Calculated properties

crystal; system; theory; remark; result
bare (010) surface of NiSi (space group Pnma, b < a and b < c); "N atom (in C6H18N3Si; bonded to 2 C and Si, and to Si of the surface) of reacted SiH(NMe2)3 (split into C6H18N3Si (on Si) and H (on Ni)), coverage 0.89 per nm²"; PBEsol ΔSCF on r2SCAN+rVV10 geometries; "not checked against measurements; the thin slab distorts; the surface is metastable, as it has a lower form; other products may be lower"; N 1s core-level shift relative to N bonded to 2 C and Si in gas-phase SiH(NMe2)3, with the work function of the adsorbate-free surface added 1.06 eV
V_O in TiN(001)/a-Ta2O5/TiN(001) with 5.2 additional O/nm²; 1.9 Å from the electrode's outer plane at interface 2, at a site bonded to 1 Ta + 1 Ti, 8.6×10¹³ per cm²; DFT-PBEsol; "one site in one model; only metastable here; only its sign was checked against measurements"; ΔΦe, positive for increasing effective work function -0.20 eV